Calculated properties

Formula  Space group  System  Method  Remark  Result
Na3InI6  R-3  -  r²SCAN+D3(BJ)-ATM  -  electron effective mass 0.62 m₀
ScRh2PtB  P4/mmm  -  PET-OMat-S (machine-learned potential)  -  enthalpy of formation -0.79 eV/atom
CdZn2Te3  Cc  -  SevenNet-l3i5+D3(BJ) (machine-learned potential)  without LO-TO splitting  top zone-centre optical mode 194 1/cm
Na2YBiTe2Se2  P2/m  -  r²SCAN+D3(BJ)-ATM  -  enthalpy of formation -1.26 eV/atom
Pb2MgSnTe4  R3m  ε_biax = +2% in the (11-20) plane, all other strains zero  HSE  -  calculated bandgap 0.87 eV
Y2Se2Te  P-3m1  -  HSE  -  atomic volume 28.8 Å^3/atom
Ba2TlInBr5Cl  P1  lattice parameters set to Sr2TlInBr5Cl values  r²SCAN  -  average distance from each atom to its closest neighbor 3.095 Å; average distance from the Ba site to its 6 nearest neighbors 3.140 Å
Ni3Zn  P4/mmm  -  GGA-PBEsol  -  N(E) within ~0.2 eV of E_F 1.290 states/eV per atom; mean Fermi speed 2.239 10⁵ m/s; DOS spin polarization near E_F -58.83 %; largest local magnetic moment (spin contribution) 0.480 μB
AlInGa2S4Se2  P1  uniaxial [010] strain of +2.4%  HSE  without LO-TO splitting  top zone-centre optical mode 434 1/cm
Ag2HgGeSe2Te2  Fmm2  -  GGA-PBEsol  -  softest optical mode frequency at q = 0 (negative if unstable) 12.46 1/cm; directionally averaged lattice thermal conductivity κ_L at 300 K 0.455 W m⁻¹ K⁻¹; mean κ_lat of the monoisotopic crystal at T = 300 K 0.456 W m⁻¹ K⁻¹
MnSnS4  P2/m  -  optB88-vdW  -  magnetization M 0.49 μB per atom
Mg2Co3In  Cmmm  lattice parameters set to Mg2Rh3In values  r²SCAN  doubtful: the run may have ended in a false, metastable or unconverged electronic or spin state; without LO-TO splitting  top zone-centre optical mode 284 1/cm